DFT (PBEsol) predicts that Ti3NbN4 [Pm-3m] has a density of states N(E) averaged over approximately EF ± 0.2 eV of 0.421 states/eV per atom, a Hill shear modulus of 204.9 GPa, an E_Hill of 503.6 GPa, an elastic stiffness constant C11 of 715.6 GPa, an elastic stiffness constant C12 of 107.3 GPa and an elastic stiffness constant C44 of 156.5 GPa.